IrCu2O5 in C2/c / r²SCAN / volumetric mass density: 8.09 g/cm^3 / E_compound − E_competing phases: 33 meV atom⁻¹ / atomization energy per atom: 4.37 eV per atom / Fermi-level density of states: 0.18 per eV per atom
Sn6SiO8 in F-43m / r²SCAN+rVV10 / volumetric mass density: 5.30 g/cm^3 / atomization energy per atom: 4.94 eV per atom
VTiNd2O6 in P2/c / r²SCAN / volumetric mass density: 6.67 g/cm^3 / E_compound − E_competing phases: 17 meV atom⁻¹
Sc2MnCuO5 in P-6m2 / r²SCAN+U / volumetric mass density: 4.45 g/cm^3
TiAl2S4 in Pmmn / r²SCAN+rVV10 / volumetric mass density: 3.04 g/cm^3 / E_compound − E_competing phases: 43 meV atom⁻¹ / atomization energy per atom: 4.87 eV per atom / Fermi-level density of states: 0.14 per eV per atom
FeAgAl2 in P4/mmm / r²SCAN / volumetric mass density: 6.54 g/cm^3 / E_compound − E_competing phases: 5 meV atom⁻¹ / atomization energy per atom: 3.87 eV per atom / Fermi-level density of states: 0.11 per eV per atom
Mn3CaGe in C2 / r²SCAN / volumetric mass density: 4.91 g/cm^3 / E_compound − E_competing phases: 241 meV atom⁻¹ / atomization energy per atom: 3.26 eV per atom / Fermi-level density of states: 0.48 per eV per atom
Sn(OH)Br in P-421c / r²SCAN+rVV10 / volumetric mass density: 4.66 g/cm^3 / E_compound − E_competing phases: 5 meV atom⁻¹ / atomization energy per atom: 3.61 eV per atom
MnTaSi2 in Pnma / r²SCAN / volumetric mass density: 9.18 g/cm^3 / E_compound − E_competing phases: 23 meV atom⁻¹ / atomization energy per atom: 5.58 eV per atom / Fermi-level density of states: 0.45 per eV per atom
La2NI3 in P-1 / vdW-DF-cx / volumetric mass density: 5.53 g/cm^3
Mo2Ca3O7 in Cc / r²SCAN+U / volumetric mass density: 4.62 g/cm^3 / E_compound − E_competing phases: 10 meV atom⁻¹
Pt3PdMn4 in I4/mmm / BEEF-vdW / volumetric mass density: 12.51 g/cm^3 / E_compound − E_competing phases: -4 meV atom⁻¹ / Fermi-level density of states: 0.13 per eV per atom
Nb5VS8 in Pbam / r²SCAN / volumetric mass density: 5.22 g/cm^3 / E_compound − E_competing phases: 25 meV atom⁻¹ / atomization energy per atom: 5.63 eV per atom / Fermi-level density of states: 0.09 per eV per atom
Tc2Tb2O7 in Fd-3m / r²SCAN / volumetric mass density: 7.73 g/cm^3 / E_compound − E_competing phases: -53 meV atom⁻¹
AgRuTaO5 in Pbam / r²SCAN / volumetric mass density: 7.50 g/cm^3 / E_compound − E_competing phases: 133 meV atom⁻¹ / atomization energy per atom: 5.63 eV per atom
Sc2Mg2O5 in C2/m / r²SCAN / volumetric mass density: 3.62 g/cm^3 / E_compound − E_competing phases: 66 meV atom⁻¹ / atomization energy per atom: 6.25 eV per atom